Within r2SCAN meta-GGA, orthorhombic Ti4GeN2 (space group Cmcm) (-1.5% [100] uniaxial strain) is found to have a density of states within about 0.4 eV of the Fermi level of 0.491 states/eV per atom, an energy relative to the unstrained cell of 2.216 meV/atom and a uniaxial stress, positive in tension of -3.604 GPa.
orthorhombic IrPtRh4Ni2Al8 (space group Imm2) was studied in r2SCAN meta-GGA, where its density of states within about 0.4 eV of the Fermi level equals 0.437 states/eV per atom.
Within DFT (PBEsol), orthorhombic UIrSi (space group Pnma) (biaxially strained by +0.5% in the (001) plane) is found to have a density of states within about 0.4 eV of the Fermi level of 1.722 states/eV per atom, a spin polarisation near the Fermi level of 42.02 %, a largest spin moment on one atom of 0.970 μB, an energy relative to the unstrained cell of 0.507 meV/atom and a mean in-plane stress, positive in tension of 0.926 GPa.
Within DFT (PBEsol), orthorhombic Pt5Cu2Al7 (space group Cmmm) is found to have a density of states within about 0.4 eV of the Fermi level of 0.244 states/eV per atom.
tetragonal NiTaF6 (space group P4/mmm) (ordering with P4/mmm symmetry, 33% of pairs unlike) was studied in DFT-LDA, where its density of states within about 0.4 eV of the Fermi level equals 0.755 states/eV per atom, its spin polarisation near the Fermi level equals -49.20 % and its largest spin moment on one atom equals 1.465 μB.
Within DFT-LDA, tetragonal CoNi12Cu3 (space group P4/mmm) is found to have a density of states within about 0.4 eV of the Fermi level of 1.495 states/eV per atom, a spin polarisation near the Fermi level of -47.40 % and a largest spin moment on one atom of 1.657 μB.
tetragonal Sc2Pt11AuIn2 (space group I4/mmm) was studied in vdW-DF-cx, where its density of states within about 0.4 eV of the Fermi level equals 0.539 states/eV per atom.
Within r2SCAN meta-GGA, rhombohedral SrCaIr3Rh (space group R-3m) (ordering with R-3m symmetry, 75% of pairs unlike) is found to have a density of states within about 0.4 eV of the Fermi level of 0.898 states/eV per atom and an energy relative to the R3m order of -1.372 meV/atom.
monoclinic CoAu3In2 (space group Cm) was studied in HSE06 hybrid DFT, where its density of states within about 0.4 eV of the Fermi level equals 0.290 states/eV per atom, its spin polarisation near the Fermi level equals -6.54 % and its largest spin moment on one atom equals 1.911 μB.
orthorhombic YCoAl4 (space group Cmcm) was studied in vdW-DF3-opt2, where its density of states within about 0.4 eV of the Fermi level equals 0.392 states/eV per atom.
HfZrTi2As2 (space group I4mm) was studied in SCAN, where its density of states within about 0.4 eV of the Fermi level equals 0.539 states/eV per atom.
Within DFT-LDA, tetragonal Mo5Si3 (space group I4/mcm) is found to have a density of states within about 0.4 eV of the Fermi level of 0.662 states/eV per atom.
tetragonal Mn2IrRh2PtAl2 (space group I-4) was studied in DFT (PBEsol), where its density of states within about 0.4 eV of the Fermi level equals 0.389 states/eV per atom, its spin polarisation near the Fermi level equals 44.43 %, its largest spin moment on one atom equals 3.603 μB and its energy relative to the P-4m2 order with 100% unlike pairs equals 11.40 meV/atom.
Within HISS, monoclinic La4Zn4InGa3 (space group Pm) is found to have a density of states within about 0.4 eV of the Fermi level of 0.405 states/eV per atom.
Sc3Ni2Cu (space group P-3m1) was studied in HSE06 hybrid DFT, where its density of states within about 0.4 eV of the Fermi level equals 0.538 states/eV per atom.
Within DFT (PBEsol), monoclinic AlInBi4Se8 (space group P2/m) (-1% [100] uniaxial strain) (remark: doubtful: it relaxed to a cell whose proportions differ from the given one's by over 8%) is found to have a density of states within about 0.4 eV of the Fermi level of 0.411 states/eV per atom, an energy relative to the unstrained cell of 0.419 meV/atom and a uniaxial stress, positive in tension of -0.527 GPa.
monoclinic HfTiTa2Si8 (space group P2) ([001]–[010] shear strain: +2.25%) was studied in DFT (PBEsol), where its density of states within about 0.4 eV of the Fermi level equals 0.271 states/eV per atom, its energy relative to the unstrained cell equals 2.334 meV/atom and its shear stress equals 2.233 GPa.
Within r2SCAN meta-GGA, triclinic Ti2FePtNi4Pd4 (space group P1) is found to have a density of states within about 0.4 eV of the Fermi level of 0.480 states/eV per atom, a spin polarisation near the Fermi level of -46.23 % and a largest spin moment on one atom of 3.455 μB.
trigonal ordered Zr0.2Ti0.8Se2 (space group P-3m1) was studied in r2SCAN+D3(BJ), where its density of states within about 0.4 eV of the Fermi level equals 0.288 states/eV per atom.
monoclinic V10Os (space group C2/m) was studied in r2SCAN+rVV10, where its density of states within about 0.4 eV of the Fermi level equals 1.236 states/eV per atom.
Within r2SCAN meta-GGA, PbO2 (space group Pnma) (+2% uniaxial strain along [010]) (remark: doubtful: the average over energy may be far from the value at the Fermi level itself, and can even change the other way) is found to have a density of states within about 0.4 eV of the Fermi level of 0.534 states/eV per atom.
cubic Np3Se4 (space group I-43d) (+2.4% [001] uniaxial strain) was studied in DFT-LDA, where its density of states within about 0.4 eV of the Fermi level equals 2.727 states/eV per atom, its spin polarisation near the Fermi level equals 93.28 % and its largest spin moment on one atom equals 3.770 μB.
hexagonal HfMo6P4 (space group P-6m2) (at p = 3 GPa) was studied in HSE06 hybrid DFT, where its density of states within about 0.4 eV of the Fermi level equals 0.467 states/eV per atom.
TaSn3S3Se5 (space group Pm) was studied in TASK, where its density of states within about 0.4 eV of the Fermi level equals 0.168 states/eV per atom.